{"compound": "Sr3Ga4Ge2", "space_group": "C2/m", "method": "r2SCAN", "⟨V_Bader⟩(Sr) [Å³]": 20.5, "⟨V_Bader⟩(Ga) [Å³]": 25.6, "⟨V_Bader⟩(Ge) [Å³]": 30.7}
{"compound": "Mn6Ga5Al", "space_group": "Cmmm", "method": "r2SCAN", "⟨V_Bader⟩(Mn) [Å³]": 13.1, "⟨V_Bader⟩(Ga) [Å³]": 15.9, "⟨V_Bader⟩(Al) [Å³]": 11.1}
{"compound": "LaScAl2", "space_group": "P4/mmm", "method": "r2SCAN", "⟨V_Bader⟩(La) [Å³]": 25.0, "⟨V_Bader⟩(Sc) [Å³]": 13.0, "⟨V_Bader⟩(Al) [Å³]": 27.5}
{"compound": "C11H12Cl3N2O2PS", "space_group": "P-1", "method": "r2SCAN+rVV10", "⟨V_Bader⟩(Cl) [Å³]": 29.9}
{"compound": "Rb2Cu2HfSe4", "space_group": "C2/m", "method": "r2SCAN+rVV10", "⟨V_Bader⟩(Rb) [Å³]": 26.2, "⟨V_Bader⟩(Cu) [Å³]": 13.7, "⟨V_Bader⟩(Hf) [Å³]": 13.4, "⟨V_Bader⟩(Se) [Å³]": 30.6}
{"compound": "TiTa2P", "space_group": "Cmcm", "method": "r2SCAN", "⟨V_Bader⟩(Ti) [Å³]": 11.2, "⟨V_Bader⟩(Ta) [Å³]": 17.8, "⟨V_Bader⟩(P) [Å³]": 18.0}
{"compound": "RbAgPb2Br6", "space_group": "R3", "method": "r2SCAN+rVV10", "⟨V_Bader⟩(Rb) [Å³]": 28.7, "⟨V_Bader⟩(Ag) [Å³]": 21.4, "⟨V_Bader⟩(Pb) [Å³]": 25.7, "⟨V_Bader⟩(Br) [Å³]": 40.1}
{"compound": "RaY2NiO5", "space_group": "Immm", "method": "r2SCAN+U", "⟨V_Bader⟩(Ra) [Å³]": 25.5, "⟨V_Bader⟩(Y) [Å³]": 12.4, "⟨V_Bader⟩(Ni) [Å³]": 8.7, "⟨V_Bader⟩(O) [Å³]": 13.4}
{"compound": "Sc4TiZn5", "space_group": "P4/mmm", "method": "r2SCAN", "⟨V_Bader⟩(Sc) [Å³]": 12.2, "⟨V_Bader⟩(Ti) [Å³]": 13.0, "⟨V_Bader⟩(Zn) [Å³]": 23.3}
{"compound": "Ba3MgPu2O9", "space_group": "P-3m1", "method": "r2SCAN+U", "⟨V_Bader⟩(Ba) [Å³]": 23.2, "⟨V_Bader⟩(Mg) [Å³]": 4.8, "⟨V_Bader⟩(Pu) [Å³]": 14.1, "⟨V_Bader⟩(O) [Å³]": 14.2}
{"compound": "AgBiCu2F8", "space_group": "I422", "method": "r2SCAN+U", "⟨V_Bader⟩(Ag) [Å³]": 18.0, "⟨V_Bader⟩(Bi) [Å³]": 15.8, "⟨V_Bader⟩(Cu) [Å³]": 10.5, "⟨V_Bader⟩(F) [Å³]": 13.3}
{"compound": "CeYTe6", "space_group": "Amm2", "method": "r2SCAN+rVV10", "⟨V_Bader⟩(Ce) [Å³]": 21.1, "⟨V_Bader⟩(Y) [Å³]": 16.4, "⟨V_Bader⟩(Te) [Å³]": 34.6}